Calculated properties

iron aluminate [No. 141]
functional: r2SCAN+U shifted to the HSE06 gap
n∞: 1.78
electronic contribution to the dielectric constant: 3.17
n at 589 nm: 1.80
birefringence Δn at long wavelengths: 0.013
birefringence at 589 nm: 0.015
Abbe number: 52
measured: FeAl2O4 (hercynite, Fd-3m): refractive index 1.8 (at 589 nm)

barium metavanadate [No. 21]
functional: r2SCAN shifted to the HSE06 gap
n∞: 1.97
electronic contribution to the dielectric constant: 3.88
n at 589 nm: 2.03
birefringence Δn at long wavelengths: 0.078
birefringence at 589 nm: 0.083
Abbe number: 24